compound  functional  remark  segregation energy referenced to the solute's lowest-energy site in bulk Mo (negative values favor segregation) [eV]
GB diffusion of W in bcc Mo (along the Σ5(310)[001] STGB)  PBEsol  the same calculation in r2SCAN missed its lab check  0.00